Calculated properties

Calculations on a 2H-zinc sulfide(11-20) slab (3.8 Å thick film) with PBE+D3 yield an ionization energy of 6.29 eV. When ZnS (phase not stated) is measured, the ionisation energy is 7.5 eV (photothreshold).
With LDA, we obtain for a two-dimensional (2D) nanosheet of HfSeTe (P3m1) (2 layers thick) a density of states within about 0.2 eV of the Fermi level of 0.252 states/eV per atom.
Calculations on Cd substituting for B in calcite-type gallium borate (1 out of 8) with PBE yield a net spin moment of the cell of 1 μB and a largest spin moment on one atom of 0.186 μB.
With PBE, we obtain for a (110) surface slab of InSb (indium antimonide) (roughly 12 angstroms thick) a lattice constant a of 4.693 Å, a lattice constant b of 6.636 Å, a mean distance to the nearest neighbour of 2.859 Å and a height between the outermost atoms of 9.926 Å.